{"formula": "amorphous SiO₂ with an amorphous HfO₂ overlayer", "case": "Si atom (bonded to 4 O at 1.58 to 1.71 Å; 2.3 Å from the defect's centre; 0.9 Å into the amorphous SiO2 from the interface) at interstitial H (charge +1; 1.7 Å into the amorphous SiO2 from the interface) in a stack", "xc": "PBEsol ΔSCF on HSE06 geometries", "remark": "atoms' shifts narrowly missed their lab check; one small model of the interface; the frozen core made Si's shifts 12% too large in test molecules", "core-level Si 2p binding-energy shift (relative to the same atom without the defect) [eV]": 0.98, "initial-state part of the Si 2p shift (relative to the same atom without the defect) [eV]": 0.91, "final-state (screening) part of the Si 2p shift (relative to the same atom without the defect) [eV]": 0.07}
{"formula": "NH₂/NH-terminated amorphous Si₃N₄ (4.3 NH₂/nm², 4.3 NH/nm²)", "case": "(ethylcyclopentadienyl)(pyrrolyl)ruthenium adsorbed on a full inhibitor layer of acetylacetone (enol) (bound by Hacac + NH2* → C5H7O2* + NH3; 3.4 per nm²), 1.16 nm² periodic slab, gas held at 10 Pa", "xc": "transition-state theory on rev-vdW-DF2//r²SCAN+rVV10", "remark": "not checked against measurements; one patch of a glass that a learned potential made; the slab has a lower form; with estimated vibrations", "log10 of the equilibrium fractional coverage by the intact molecule, ignoring reactions (250 °C)": -8.7}